DFT results

With r²SCAN+rVV10, we obtain for Au1 Cl1 (I4$_{1}$/amd) an average electron effective mass of 0.20 mₑ.

With r²SCAN+rVV10, we obtain for Br1 Cl4 Li1 Sn2 (C2/m) an average electron effective mass of 0.49 mₑ.

Calculations on Cl7 Nb3 Te1 (P$\bar{3}$m1) with r²SCAN+rVV10 yield an average electron effective mass of 6.10 mₑ.

Calculations on Ag1 Ba1 F6 Mg1 (C2/m) with r2SCAN yield an average electron effective mass of 19.00 mₑ.

With r²SCAN+rVV10, we obtain for C$_{15}$H$_{13}$Br$_{2}$MnN$_{3}$ (P$\bar{1}$) an average electron effective mass of 17.00 mₑ.

Calculations on Cs2 Ge2 Se5 (C2/c) with r²SCAN+rVV10 yield an average electron effective mass of 0.52 mₑ.

Calculations on Rb3Sc(BO3)2 (P-3m1) with r2SCAN yield an average electron effective mass of 0.62 mₑ.

Calculations on Cl6 Li2 Na1 Y1 (R3) with r2SCAN yield an average electron effective mass of 5.10 mₑ.

Calculations on SiO2 (Imma) with r2SCAN yield an average electron effective mass of 0.64 mₑ. Experimentally, SiO2 (amorphous) has an electron mass of 0.5 m_e (film, tunnelling effective mass, thermally grown thin oxide, Fowler-Nordheim tunnelling).

With HSE06+SOC, we obtain for HgCdSe2 (R3m) an average electron effective mass of 0.05 mₑ.

Calculations on As3 Ca5 H1 (P6$_{3}$/mcm) with r2SCAN yield an average electron effective mass of 1.20 mₑ.

With r2SCAN, we obtain for Mo1 O3 (P$\bar{1}$) an average electron effective mass of 0.82 mₑ.

With r2SCAN, we obtain for Ca1 O8 P2 Ti1 (C2/c) an average electron effective mass of 4.80 mₑ.

Calculations on As1 F1 Mn1 Sr1 (P4/nmm) with r2SCAN yield an average electron effective mass of 2.60 mₑ.

With r2SCAN, we obtain for Ge1 Ru1 Te1 (P2$_{1}$/c) an average electron effective mass of 0.80 mₑ.

Calculations on Al1 Na1 O8 S2 (C2/m) with r2SCAN yield an average electron effective mass of 0.54 mₑ.

With r2SCAN, we obtain for O3 Pd1 Sr1 (C222$_{1}$) an average electron effective mass of 1.40 mₑ.

Calculations on Cs1 H1 P1 S3 (Cm) with r²SCAN+rVV10 yield an average electron effective mass of 0.59 mₑ.

Calculations on Au1 In1 S2 (P2$_{1}$) with r²SCAN+rVV10 yield an average electron effective mass of 0.52 mₑ.

Calculations on Co2 Ga1 Sb1 Ta2 (I$\bar{4}$2d) with r2SCAN yield an average electron effective mass of 1.40 mₑ.

Calculations on La1 S3 Tb1 (Pnma) with r2SCAN yield an average electron effective mass of 0.47 mₑ.

With r²SCAN+rVV10, we obtain for Cl6 Li1 Pd1 Rb1 (P312) an average electron effective mass of 9.30 mₑ.

With r2SCAN, we obtain for Cu1 F11 Na1 Zr2 (P$\bar{1}$) an average electron effective mass of 49.00 mₑ.

With r²SCAN+rVV10, we obtain for Ag2 Cl8 Li1 U1 (P2/m) an average electron effective mass of 17.00 mₑ.